First-principles data

Compound & Case & Functional & Remark & Result \\
\hline
defect complex of C_O and H near the interface of amorphous SiO2 on amorphous InGaZnO4 & in the amorphous InGaZnO4, 4.0 Å away from interface 1 & HISS & one site in one model; one charge is only metastable; the passivant doesn't stay bonded at the defect; includes a wider rearrangement of the stack; an unsure charge correction; its depth differs with its charge; the same calculation in HSE06 missed its lab check & thermodynamic transition level ε(+7/+6) relative to the valence band maximum of amorphous InGaZnO4 4.97 eV; thermodynamic transition level ε(+5/+4) relative to the valence band maximum of amorphous InGaZnO4 5.78 eV \\
an Al vacancy near the interface of amorphous Al2O3 on amorphous InGaZnO4 & 1.8 Å into the amorphous Al2O3 from interface 1 & r2SCAN & one site in one model; the glass itself may hold the carrier; includes a wider rearrangement of the stack; the same calculation in HSE06 missed its lab check & thermodynamic transition level ε(-1/-3) relative to the valence band maximum of amorphous InGaZnO4 0.32 eV \\
W on Ga's site near the interface of amorphous HfO2 on amorphous InGaZnO4 & 1.4 Å into the amorphous InGaZnO4 from interface 1 & HSE06 & one site in one model; one charge is only metastable; the glass itself may hold the carrier; includes a wider rearrangement of the stack & thermodynamic transition level ε(+3/+2) relative to the valence band maximum of amorphous InGaZnO4 3.46 eV \\